Simulation summary

amorphous InGaZnO4 capped with amorphous HfO2, interstitial O (charge 0; 0.5 Å into the amorphous HfO2 from the interface; nearest its centre are O at 0.0 Å, O at 1.5 Å and Hf at 2.1 Å) in a stack; PBEsol on HSE06 geometries (remark: atoms' shifts narrowly missed their lab check; one small model of the interface); defect-induced O 1s BE shift in the initial-state approximation (one atom, 2.8 Å from the defect center): -0.16 eV; defect-induced O 1s BE shift in the initial-state approximation (one atom, 2.9 Å from the defect center): -0.04 eV; defect-induced Hf 4f BE shift in the initial-state approximation (one atom, 3.0 Å from the defect center): -0.07 eV; defect-induced O 1s BE shift in the initial-state approximation (one atom, 3.0 Å from the defect center): -0.04 eV; defect-induced Hf 4f BE shift in the initial-state approximation (one atom, 3.1 Å from the defect center): -0.06 eV; defect-induced O 1s BE shift in the initial-state approximation (one atom, 3.1 Å from the defect center): -0.05 eV